Simulation summary

According to HSE, Cd5OS4 [I-4m2] has a high-frequency dielectric constant of 5.26, a refractive index of 2.29, a birefringence Δn of 0.022, a below-bandgap Fresnel reflectance of 0.154 and an electronic part of the polarisability (αel) of 32.4 Å³ per formula unit.

According to HSE, Sr4Fe2WMoO12 [P-1] has a high-frequency dielectric constant of 6.79, a refractive index of 2.61, a birefringence Δn of 0.316, a below-bandgap Fresnel reflectance of 0.198 and an electronic part of the polarisability (αel) of 39.1 Å³ per formula unit.